GFN1-xTB (tight binding) gives Sn3Si5 (No. 215) a bulk modulus B of 73 GPa.